Calculated properties

formula & space group & case & functional & remark & result \\
\hline
gas-phase reaction BMe2(OAc) → BMe2 + OAc & - & - & ωB97M-V//PBE0-D3(BJ) & not checked against measurements & bond-breaking enthalpy at 298 K 570.1 kJ/mol; ΔG$_{r}$ at 298 K and 1 bar 508 kJ/mol; ΔG$_{r}$ at 500 K and 1 bar 465 kJ/mol; ΔG$_{r}$ at 700 K and 1 bar 424 kJ/mol \\
gas-phase DI process e⁻ + GeH$_{2}$F → GeH$_{2}$⁺ (weakly associated fragments) + F + 2e⁻ & - & - & ωB97M-V//ωB97X-D3(BJ) & not checked against measurements & thermochemical threshold at 0 K 12.88 eV \\
V_O near the SiO$_{2}$/Si$_{0.75}$Ge$_{0.25}$(110) interface, Si$_{0.75}$Ge$_{0.25}$ strained to Si & - & 3.4 Å into the amorphous SiO2 from interface 2, at a site bonded to 2 Si, Fermi level at the VBM of Si0.75Ge0.25, against O2 molecules & HISS & one site in one model; not checked against measurements & formation energy, charge state +2 6.07 eV; formation energy, charge state 0 5.55 eV \\
Ta_4/CH$_{3}$–Si(111) (one CH$_{3}$ on each top-layer Si atom) & - & lowest heaped or upright form & r²SCAN+rVV10 & - & minimum Ta–Ta distance within the cluster 2.52 Å; nearest-neighbour distance to surface H 2.47 Å; q$_{B}$(cluster) 0.25 e; net spin magnetization of the cluster by Hirshfeld partitioning 0.0 Bohr magnetons; adhesion energy from a single-point free-cluster reference at the supported geometry (positive if bound) 0.83 eV \\
C2/m β-Ga$_{2}$O$_{3}$ as a free-standing (001) film of 6 cation layers & - & indexed on a 12.2 × 3.0 × 5.8 Å cell, 2×1 cell, with 5 H2O taken up on each face per 37 Å² cell & r²SCAN+rVV10 & not checked against measurements & cation interlayer distance d_1,2, counted from the surface and averaged over the two sides of the slab 2.721 Å; cation interlayer distance d_2,3, counted from the surface and averaged over the two sides of the slab 2.931 Å; cation interlayer distance d_3,4, counted from the surface and averaged over the two sides of the slab 2.710 Å \\
gadolinium- and fluorine-doped tetragonal ZrO$_{2}$ (space group P42/nmc) with Gd on 3.12% of the cation sites and F on 1.56% of the anion sites & - & stress-free, one quasi-random Zr31GdO63F cell & r²SCAN+rVV10 & - & average Bader charge per Gd atom 2.23 e; average Bader charge per Zr atom 2.70 e; average Bader charge per O atom -1.35 e; average Bader charge per F atom -0.82 e \\
amorphous SiO2 with 4.1 OH per nm² & - & band of the antisymmetric C-H stretch of CH3 bonded to N (the lower in wavenumber of 2 such; 4 modes per cell) at the reacting site before the step O-H* + O-Hf(C5H5)(NMe2)2* → (O)2Hf(C5H5)(NMe2)* + HNMe2 (earlier: HfCp(NMe2)3 binds at O-H and loses NMe2 as HNMe2), 1.5 nm² cell & r²SCAN+rVV10 & one small patch, and a learned potential made the glass & bond length averaged over the stretching bonds 1.099 Å; longitudinal Cartesian force constant between the bonded atoms 28.1 eV/Å² \\
cubic ScNi$_{2}$In & Fm$\bar{3}$m, #225 & - & PBEsol + Boltzmann transport & the same calculation in r2SCAN missed its lab check & carrier mean free path of the electrons at 295 K, as the ρλ product over the electron-phonon resistivity 6.52 nm; λ$_{e}$ (current-weighted, T = 295 K) 7.07 nm \\